| compound | case | theory | r(N–H) for the newly formed bond, product [angstrom] |
|---|---|---|---|
| β-Si3N4(0001) with 6.0 NH2 and 6.0 NH per nm² | etch step (*N)SiF3 + H(g) → *NH + SiF3(g) (H• breaking the last Si-N back bond, from the N side; once the site has reacted with 2 HF), 1.50 nm² cell | r2SCAN+rVV10 | 1.01 |